compound, symmetry, theory, magnetization M [μB/atom]
KV3Te3, P-1, r²SCAN+rVV10, 0.00